Calculated properties

Rb₃WI₂F₆ [C2/m, #12] by r2SCAN+U -> volume 32.7 Å³ per atom